With SevenNet-0 (machine-learned potential), we obtain for Hf4CN3 (Pm-3m) a formation energy of -1.6 eV/atom.
With PBEsol, we obtain for AgLi4Cl5 (I4/mmm) a formation energy of -1.7 eV/atom.
Calculations on CoMoB (P-62m) with PBEsol yield a formation energy of -0.4 eV/atom.
Calculations on Ni4Co3FeB4 (Amm2) with LAK (remark: doubtful: it includes the strain energy of another functional's geometry) yield a formation energy of -0.1 eV/atom.
With PBEsol, we obtain for BaSrZr2O6 (I-42m) a formation energy of -3.4 eV/atom.
With PET-OMat-S (machine-learned potential), we obtain for In3SbP2 (I-4m2) a formation energy of -0.2 eV/atom.
Calculations on ordered Sc0.25Al0.75N (Cm) with PET-OMat-S (machine-learned potential) yield a formation energy of -1.4 eV/atom.
Calculations on Na4ZnHg3As4 (I-42m) with PET-OMat-S (machine-learned potential) yield a formation energy of -0.2 eV/atom.
Calculations on NbAs (I41md) with LDA (remark: doubtful: it includes the strain energy of another functional's geometry) yield a formation energy of -0.7 eV/atom.
With PBE, we obtain for NiMnAs (F-43m) a formation energy of -0.2 eV/atom.
With MACE-MPA-0 (machine-learned potential), we obtain for SrTiNi2Sb2 (R3m) a formation energy of -0.6 eV/atom.
With PBE, we obtain for ordered Sc0.75Ga0.25N (I4/mmm) a formation energy of -1.4 eV/atom.